Simulation summary

CuAgSc2S4 (space group P2221), periodic 2/2 multilayer | HSE12s | onset of the high-absorption region (α ≥ 10/μm): 3.398 eV | reflectivity R(λ = 589 nm): 19.71 % | n(589 nm): 2.597 | extinction coefficient κ (λ = 589 nm): 0.000 | n(193 nm): 2.135 | extinction coefficient κ (λ = 193 nm): 1.220
AgScS2 (space group I-42d) | HSE06 | onset of the high-absorption region (α ≥ 10/μm): 3.683 eV | reflectivity R(λ = 589 nm): 16.95 % | n(589 nm): 2.400 | extinction coefficient κ (λ = 589 nm): 0.000 | n(193 nm): 1.739 | extinction coefficient κ (λ = 193 nm): 1.384